DFT results

W_Sn-doped Zn₂SnO₄ (P₄₁₂₂) at 6.25% Sn-site occupancy, 7.7×10²⁰ cm⁻³, neutral dopants in a periodic supercell, undoped r2SCAN lattice parameters, without SOC by LAK on r2SCAN geometries (remark: not checked against measurements; dopant states pin the Fermi level, so the carrier count is an estimate) → calculated mean energy of the majority-spin impurity band in the gap (above the valence band edge) 2.09 eV, calculated bottom of the majority-spin impurity band in the gap (above the valence band edge) 2.07 eV, calculated top of the majority-spin impurity band in the gap (above the valence band edge) 2.10 eV, filling of the majority-spin impurity band in the gap 100 %, share on W of the majority-spin impurity band in the gap 68 %, share on W's neighbors of the majority-spin impurity band in the gap 18 %
SnO₂ (P42/mnm) heavily doped with V to 1.1×10²¹ cm⁻³ (4.17% substitution of Sn), neutral dopants in a periodic supercell, undoped r2SCAN lattice parameters, without SOC by LAK on r2SCAN geometries (remark: not checked against measurements) → calculated mean energy of the majority-spin impurity band in the gap (above the valence band edge) 0.78 eV, calculated bottom of the majority-spin impurity band in the gap (above the valence band edge) 0.78 eV, calculated top of the majority-spin impurity band in the gap (above the valence band edge) 0.79 eV, filling of the majority-spin impurity band in the gap 100 %, share on V of the majority-spin impurity band in the gap 82 %, share on V's neighbors of the majority-spin impurity band in the gap 7 %
Nb_Zn-doped MgZnO₂ (Pmc21) at 6.25% site fraction, 1.3×10²¹ Nb/cm³, ordered alloy supercell, periodic charge-neutral doping, pristine r2SCAN lattice constants, SOC not included by HSE06 on r2SCAN geometries (remark: not checked against measurements) → calculated mean energy of the majority-spin impurity band in the gap (above the valence band edge) 3.29 eV, calculated bottom of the majority-spin impurity band in the gap (above the valence band edge) 3.28 eV, calculated top of the majority-spin impurity band in the gap (above the valence band edge) 3.31 eV, filling of the majority-spin impurity band in the gap 100 %, share on Nb of the majority-spin impurity band in the gap 81 %, share on Nb's neighbors of the majority-spin impurity band in the gap 14 %
substitutionally W-doped Zn₂SnO₄ (P₄₁₂₂) (6.25% of Zn sites, 1.5×10²¹ cm⁻³), neutral dopant in a periodic supercell, site coordinated by 6 O, undoped r2SCAN lattice parameters, site symmetry 2, without SOC by HSE06 on r2SCAN geometries (remark: not checked against measurements) → calculated mean energy of the majority-spin impurity band in the gap (above the valence band edge) 2.95 eV, calculated bottom of the majority-spin impurity band in the gap (above the valence band edge) 2.75 eV, calculated top of the majority-spin impurity band in the gap (above the valence band edge) 3.09 eV, filling of the majority-spin impurity band in the gap 100 %, share on W of the majority-spin impurity band in the gap 78 %, share on W's neighbors of the majority-spin impurity band in the gap 13 %
heavily N-doped diamond (Fd-3m, doping concentration 5.5 × 10²¹ cm⁻³, 3.12% of C lattice sites), periodic dopant array, charge state q = 0, cell fixed to the undoped r2SCAN lattice, local symmetry 3m, no SOC by DFT (r2SCAN) (remark: not checked against measurements) → calculated mean energy of the majority-spin impurity band in the gap (above the valence band edge) 2.35 eV, calculated bottom of the majority-spin impurity band in the gap (above the valence band edge) 1.91 eV, calculated top of the majority-spin impurity band in the gap (above the valence band edge) 2.68 eV, filling of the majority-spin impurity band in the gap 100 %, share on N of the majority-spin impurity band in the gap 28 %, share on N's neighbors of the majority-spin impurity band in the gap 47 %
MgZnO2 (Pmc21) with W on 3.12% of the Mg sites (6.6×10²⁰ cm⁻³), ordered alloy, periodic array of neutral dopants, at the undoped r2SCAN lattice, site symmetry m, no spin-orbit coupling by TASK on r2SCAN geometries (remark: not checked against measurements; another form is close in energy, and other methods may prefer it) → calculated mean energy of the majority-spin impurity band in the gap (above the valence band edge) 2.37 eV, calculated bottom of the majority-spin impurity band in the gap (above the valence band edge) 2.27 eV, calculated top of the majority-spin impurity band in the gap (above the valence band edge) 2.47 eV, filling of the majority-spin impurity band in the gap 100 %, share on W of the majority-spin impurity band in the gap 65 %, share on W's neighbors of the majority-spin impurity band in the gap 21 %
AlAs (space group F-43m) doped with 6.8×10²⁰ cm⁻³ Ge occupying 3.12% of the Al sublattice, neutral dopants in a periodic supercell, undoped r2SCAN lattice parameters, without SOC by HSE06 on r2SCAN geometries (remark: not checked against measurements) → calculated mean energy of the majority-spin impurity band in the gap (above the valence band edge) 1.78 eV, calculated bottom of the majority-spin impurity band in the gap (above the valence band edge) 1.43 eV, calculated top of the majority-spin impurity band in the gap (above the valence band edge) 1.88 eV, filling of the majority-spin impurity band in the gap 100 %, share on Ge of the majority-spin impurity band in the gap 31 %, share on Ge's neighbors of the majority-spin impurity band in the gap 42 %
monoclinic β polymorph of Ga₂O₃ (C2/m) with Ga-site Re doping (site fraction 4.17%, dopant density 1.6×10²¹/cm³), periodic supercell, dopant charge state q = 0, site next to 6 O, undoped r2SCAN cell parameters, site point group m, SOC not included by TASK on r2SCAN geometries (remark: not checked against measurements; dopant states pin the Fermi level, so the carrier count is an estimate) → calculated mean energy of the majority-spin impurity band in the gap (above the valence band edge) 2.99 eV, calculated bottom of the majority-spin impurity band in the gap (above the valence band edge) 2.78 eV, calculated top of the majority-spin impurity band in the gap (above the valence band edge) 3.22 eV, filling of the majority-spin impurity band in the gap 100 %, share on Re of the majority-spin impurity band in the gap 78 %, share on Re's neighbors of the majority-spin impurity band in the gap 14 %
AlAs (F-43m) with O on 3.12% of the As sites (6.8×10²⁰ cm⁻³), periodic array of neutral dopants, at the undoped r2SCAN lattice, site symmetry 3m, no spin-orbit coupling by HSE06 on r2SCAN geometries (remark: not checked against measurements) → calculated mean energy of the majority-spin impurity band in the gap (above the valence band edge) 1.04 eV, calculated bottom of the majority-spin impurity band in the gap (above the valence band edge) 0.78 eV, calculated top of the majority-spin impurity band in the gap (above the valence band edge) 1.10 eV, filling of the majority-spin impurity band in the gap 100 %, share on O of the majority-spin impurity band in the gap 11 %, share on O's neighbors of the majority-spin impurity band in the gap 35 %
2H-MoTe₂:N (P63/mmc, [N] = 5.4×10²⁰ cm⁻³, 2.08% of Te sites), bulk layered host at its undoped r2SCAN+rVV10 lattice constants, regularly spaced neutral dopants, without spin-orbit effects by TASK on r2SCAN+rVV10 geometries (remark: not checked against measurements; its carriers are neither clearly free nor bound; the valence band edge is ill-defined) → calculated mean energy of the majority-spin impurity band in the gap (above the valence band edge) 0.13 eV, calculated bottom of the majority-spin impurity band in the gap (above the valence band edge) 0.04 eV, calculated top of the majority-spin impurity band in the gap (above the valence band edge) 0.22 eV, filling of the majority-spin impurity band in the gap 89 %, share on N of the majority-spin impurity band in the gap 7 %, share on N's neighbors of the majority-spin impurity band in the gap 16 %
2H-WSe2 (P63/mmc) with Tc on 4.17% of the W sites (6.7×10²⁰ cm⁻³), bulk layered crystal, periodic array of neutral dopants, at the undoped r2SCAN+rVV10 lattice, site symmetry mm2, no spin-orbit coupling by r2SCAN on r2SCAN+rVV10 geometries (remark: not checked against measurements; another form is close in energy, and other methods may prefer it) → calculated mean energy of the majority-spin impurity band in the gap (above the valence band edge) 0.74 eV, calculated bottom of the majority-spin impurity band in the gap (above the valence band edge) 0.58 eV, calculated top of the majority-spin impurity band in the gap (above the valence band edge) 0.82 eV, filling of the majority-spin impurity band in the gap 100 %, share on Tc of the majority-spin impurity band in the gap 30 %, share on Tc's neighbors of the majority-spin impurity band in the gap 15 %
2H-MoS₂:F (P63/mmc, [F] = 3.7×10²⁰ cm⁻³, 1% of S sites), 3D bulk layered phase, charge-neutral ordered dopants, undoped r2SCAN+rVV10 cell, dopant site with only a mirror plane (m), no spin-orbit by LAK on r2SCAN+rVV10 geometries (remark: not checked against measurements; another form is close in energy, and other methods may prefer it) → calculated mean energy of the majority-spin impurity band in the gap (above the valence band edge) 0.20 eV, calculated bottom of the majority-spin impurity band in the gap (above the valence band edge) 0.19 eV, calculated top of the majority-spin impurity band in the gap (above the valence band edge) 0.20 eV, filling of the majority-spin impurity band in the gap 100 %, share on F of the majority-spin impurity band in the gap 5 %, share on F's neighbors of the majority-spin impurity band in the gap 62 %